When Ca2InSn (P21/m) is calculated with DFT (r2SCAN), the modulus of elasticity in shear is 25.8 GPa, the E is 63.2 GPa, the Poisson's ratio is 0.23, the volumetric mass density is 4.23 g/cc, the B is 38.3 GPa and the universal elastic anisotropy (AU) is 0.56.
We ran r²SCAN+rVV10 on monoclinic rubidium gold hafnium telluride (RbAuHfTe3) (P2_1/m) and found that its minimum gold–tellurium bond distance d_min is 2.72 angstrom, its minimum hafnium–tellurium bond distance d_min is 2.81 angstrom and its minimum rubidium–tellurium bond distance d_min is 3.59 angstrom.
When monoclinic rubidium barium plutonium oxide (Rb3Ba2PuO6) (C2/m) is calculated with r²SCAN+U, the average net Bader charge per Rb atom is 0.81 e, the average net Bader charge per Ba atom is 1.52 e, the average net Bader charge per Pu atom is 2.52 e and the average net Bader charge per O atom is -1.33 e.
We ran r²SCAN+U on monoclinic vanadium oxide (VO2) (P2_1/c) and found that its effective mass of electrons is 3.80 m_e.